Simulation summary

With r2SCAN, we obtain for a (001)-oriented tetragonal rutile VO₂ surface (d_slab = 5.6 Å) a surface energy of 1.27 J/m2.